DFT results

C<sub>12</sub>H<sub>18</sub>Cu<sub>4</sub>I<sub>4</sub>N<sub>4</sub> in P-1, #2
functional: r2SCAN+rVV10
geometric thickness of one layer (without vdW radii): 5.87 Å
repeat distance per layer in the bulk: 6.41 Å
shortest interatomic distance between layers: 2.39 Å